DFT results

We ran r²SCAN on a (111)-oriented L21 Co2NbSn surface (a half layer of Sn termination above Co) and found that its mean tensile surface stress (τ_11 + τ_22)/2 is 3.1 N/m.
We ran r²SCAN on a (100)-oriented D03 LaMg3 surface (a half layer of Mg termination above LaMg) and found that its shift of the outer Mg atoms toward the vacuum, relative to the slab midplane is -0.03 Å.
When indium-site tin in In2MoO10Te2 (space group P21/c, monoclinic) (crystallographic site 4e, x/a = 0.18, y/b = 0.74, z/c = 0.13) is calculated with r²SCAN+rVV10 with HSE06 band edges, the (0/+) charge transition level above the VBM is 2.94 eV and the (0/+) charge transition level below the CBM is 0.98 eV.
When interstitial oxygen in CeHf3O8 (space group P-1, triclinic) is calculated with r²SCAN with HSE06 band edges, the E_ZPL (electron capture, initial charge -1) is 2.24 eV, the lattice relaxation energy for electron capture by the -1 charge state is 1.37 eV, the mean energy of the phonons coupled to electron capture by a center of charge -1 is 51 meV, the lower-bound Huang-Rhys factor for capture of an electron by the defect with charge -1 is 26.8, the classical nonradiative multiphonon (NMP) barrier for electron capture in charge state -1 is 0.14 eV and the free-to-bound emission peak (radiative electron capture, initial q = -1) is 0.87 eV.
When a (010)-oriented C2GaTi4 surface (space group Cmcm, orthorhombic) (Ti termination above Ga) is calculated with r²SCAN, the electron work function is 3.69 eV.
We ran r²SCAN with HSE06 band edges on oxygen-site fluorine in NO3PSr2 (space group Pnma, orthorhombic) (Wyckoff site 4c, atomic coordinates 0.5, 0.25, 0.57) and found that its ZPL for capture of a valence-band hole (initial charge state -1) is 2.86 eV, its Franck-Condon shift d_FC for capture of a hole by a center of charge -1 is 1.44 eV, its mean phonon energy ħω for hole capture at q = -1 is 70 meV, its lower bound on the Huang–Rhys factor S for hole capture in charge state -1 is 20.7, its ΔE_b (classical, nonradiative hole capture, q = -1) is 0.35 eV and its peak photon energy emitted if hole capture by the -1 charge state is radiative is 1.42 eV.
We ran r²SCAN on a (001)-oriented Ru2Y5 surface (space group C2/c, monoclinic) (Ru termination above Y) and found that its electron work function is 3.21 eV.
We ran HSE06 on oxygen-site carbon in PdSeO4 (palladium selenate) (space group C2/c, monoclinic) (Wyckoff site 8f, x = 0.02, y = 0.23, z = 0.08) and found that its (0/+) charge transition level above the VBM is 0.72 eV and its (0/+) charge transition level below the CBM is 2.58 eV.
When the (101) surface of LaCuGa3 (space group I4mm) (ending in half a plane of La over Ga and Ga) is calculated with r²SCAN, the electron work function is 3.13 eV.
When potassium-site barium in B3Ca4KO9 (space group Ama2, orthorhombic) is calculated with r²SCAN with HSE06 band edges, the (3-/2-) charge transition level above the VBM is 6.44 eV and the (3-/2-) charge transition level below the CBM is 0.04 eV.
When the hydrogen interstitial in half-Heusler PtSbSc (growth conditions giving the lowest defect formation energy) is calculated with r²SCAN with HSE06 band edges, the defect formation enthalpy with the Fermi energy at midgap is 1.77 eV.
We ran r²SCAN on the fluorine interstitial neighboring the fluorine interstitial in 4H-silicon carbide (space group P63mc, hexagonal) (remark: the host may rearrange around F_i–F_i(+2)) and found that its (0/2+) charge transition level above the VBM is 0.40 eV.